Calculations on U3PdK2O12 (space group #166) with r2SCAN yield a theoretical Eg of 1.6 eV.